First-principles data

Formula	Case	Theory	Shortest N-Ti bond distance [Å]	Length of the longest nitrogen–titanium bond [Å]	d(N–Zr_ads) [Å]
TiN(100) (clean surface)	surface N atom (bonded to 5 Ti, and to Zr of the adsorbate; 0.1 Å above the adsorbate-free surface's top heavy atom) beside intact adsorbed Zr(NMe2)4, coverage 0.86 per nm²	r²SCAN+rVV10	2.15	2.20	2.34